Simulation summary

At the DFT (r2SCAN) level, CsRb3Zn2F9 (space group P-3m1) shows a magnetic moment of 0.07 Bohr magnetons per atom. At the r²SCAN+rVV10 level, Ag6ReCl12 (space group R-3) shows a magnetic moment of 0.06 Bohr magnetons per atom. At the r²SCAN+rVV10 level, C17H15CuNO4 (space group #2) shows a magnetic moment of 0.00 Bohr magnetons per atom. According to DFT (r2SCAN), Sc3MnC4 (space group #71) has a magnetic moment of 0.00 Bohr magnetons per atom. According to DFT (r2SCAN), Na3LiZnRuO6 (space group #5) has a magnetic moment of 0.00 Bohr magnetons per atom. At the DFT (r2SCAN) level, CrRh3 (space group #59) shows a magnetic moment of 0.00 Bohr magnetons per atom. At the r²SCAN+rVV10 level, C2N3S3 (space group #14) shows a magnetic moment of 0.00 Bohr magnetons per atom. At the DFT (r2SCAN) level, Mg2CoSn2 (space group P21/m) shows a magnetic moment of 0.00 Bohr magnetons per atom. At the r²SCAN+rVV10 level, CsTcHCl6 (space group #8) shows a magnetic moment of 0.00 Bohr magnetons per atom. At the DFT (r2SCAN) level, VCo2Al3 (space group P4/mmm) shows a magnetic moment of 0.00 Bohr magnetons per atom. At the DFT (r2SCAN) level, Ba6ZnRu2O12 (space group #12) shows a magnetic moment of 0.00 Bohr magnetons per atom. At the DFT (r2SCAN) level, Sr2CdNpO6 (space group #14) shows a magnetic moment of 0.00 Bohr magnetons per atom.